DFT results

In$_4$TeSe$_2$S (space group Pm); r²SCAN+D3(BJ); unit cell dimension a 7.018 Å; lattice parameter b 4.066 Å; c-axis length 17.11 Å